Task: estimate the optB88-vdW//rev-vdW-DF2 result for the reaction CH2CHCHCH2O* → CH2CHCHCH2* + O* on Ru(10-15) (remark: not checked against measurements).
Answer: reaction energy with each species adsorbed separately -1.17 eV

Task: estimate the r2SCAN+rVV10 result for the reaction MoO2Cl2 → MoO2Cl* + Cl* at a full inhibitor layer of 2,2,6,6-tetramethyl-3,5-heptanedione (enol) (bound by Hthd → C11H19O2* + ½ H2; 1.3 per nm²) on bare Mo(110) slab (1.54 nm² cell) (remark: not checked against measurements).
Answer: reaction energy with the products still adsorbed, referenced to the separated reactants -5.55 eV